DFT results

a-SiO₂ (4.1 OH/nm²), reaction O-H* + HfCp(NMe2)3 → O-Hf(NMe2)3* + CpH (HfCp(NMe2)3 = (cyclopentadienyl)tris(dimethylamido)hafnium), cell footprint 1.45 nm², gas pressure set to 10 Pa by transition-state theory on ωB97M-V//r²SCAN+rVV10 (remark: r2SCAN+rVV10 missed its lab check on sticking probabilities; a lower path may exist; one patch of a glass that a learned potential made; the slab has a lower form; with estimated vibrations) -> log k (base 10, k in s⁻¹) for the surface reaction from the adsorbed state at 250 °C -2.1
a-Si₃N₄ with 4.3 NH₂/nm² and 4.3 NH/nm², reaction [C5HF6O2]* + Hf(NMe2)4 → NMe2* + [C5HF6O2]Hf(NMe2)3 (Hf(NMe2)4 = tetrakis(dimethylamido)hafnium) at a full inhibitor layer of hexafluoroacetylacetone (enol) (bound by Hhfac + NH2* → C5HO2F6* + NH3; 1.7 per nm²), cell footprint 1.16 nm², gas pressure set to 10 Pa by transition-state theory on optB88-vdW//r²SCAN+rVV10 (remark: not checked against measurements; its edge-sharing tetrahedra may be unusually reactive; one patch of a glass that a learned potential made; the slab has a lower form; with estimated vibrations) -> log k (base 10, k in s⁻¹) for the surface reaction from the adsorbed state at 250 °C -11.5
a-HfO₂ (6.7 OH/nm²), reaction O-H* + HfI4 → O-HfI3* + HI at a full inhibitor layer of aniline (bound by aniline + OH* → C6H6N* + H2O; 4.2 per nm²), cell footprint 1.19 nm², gas pressure set to 10 Pa by transition-state theory on rev-vdW-DF2//r²SCAN+rVV10 (remark: not checked against measurements; a higher saddle may lie on the way; one patch of a glass that a learned potential made; with estimated vibrations) -> log k (base 10, k in s⁻¹) for the surface reaction from the adsorbed state at 250 °C -14.0
a-Al₂O₃ (7.2 OH/nm²), reaction benzotriazole → C6H4N3* + H* (by N-H scission), cell footprint 1.11 nm², gas pressure set to 10 Pa by transition-state theory on optB88-vdW//r²SCAN+rVV10 (remark: r2SCAN+rVV10 missed its lab check on sticking probabilities; a higher saddle may lie on the way; includes a surface proton's move; one patch of a glass that a learned potential made; other bonds change too; the slab has a lower form; with estimated vibrations) -> log k (base 10, k in s⁻¹) for the surface reaction from the adsorbed state at 250 °C 7.2
bare Ru(0001), reaction SiMe3(NHSiMe3) → SiMe3* + NHSiMe3* (SiMe3(NHSiMe3) = hexamethyldisilazane), 1.01 nm² cell, gas at 10 Pa by transition-state theory on rev-vdW-DF2//r²SCAN+rVV10 (remark: this method missed its lab check on sticking probabilities; from a constrained structure, not a true saddle; with estimated vibrations) -> log k (base 10, k in s⁻¹) for the surface reaction from the adsorbed state at 250 °C 7.9